Computed values

La₂PdCuO₆, (112̄0)-oriented slab, approximately 8 Å thick / TM / calculated E_g 0.00 eV
RbK₂Bi(112̄0) surface (space group No. 187), 9.3 Å thin film / HISS+SOC (remark: doubtful: the gap is so narrow that the bands may be crossed or inverted) / calculated E_g 0.12 eV
plumbic oxide (space group No. 87) / DFT-HSE06 / calculated E_g 1.36 eV [experiment: PbO2 (β, P42/mnm): optical gap 1.7 eV]
Cd₃Zn₃S₄Se₂ (space group No. 5) / r²SCAN+SOC / calculated E_g 1.63 eV
CsO₃Cl (space group No. 160) / HSE06@PBE / calculated E_g 6.98 eV
TlTaSe₃(001) surface (space group No. 62), 14.7 Å thin film / HISS / calculated E_g 1.19 eV
ScZr2P (space group Cmcm), (001) surface, 12.5 Å film / DFT-HSE06 / calculated E_g 0.00 eV
Rh₃Cu₇ (space group No. 12) / HISS / calculated E_g 0.00 eV
LaThPt₄Si₄ (space group No. 65) / DFT-PBEsol / calculated E_g 0.00 eV
Ca₂Mg₂Cu, (112̄0)-oriented slab, approximately 8 Å thick, indexed in the ordered unit cell, with Li on the outermost Ca sites / DFT-PBEsol / calculated E_g 0.00 eV
Hf₂Ti₂N₃(001) surface (space group No. 12), 15.2 Å thin film / DFT-HSE06 / calculated E_g 0.00 eV
ScPt₅Zn₄(110) surface (space group No. 123), 4.1 Å thin film / r²SCAN+SOC / calculated E_g 0.00 eV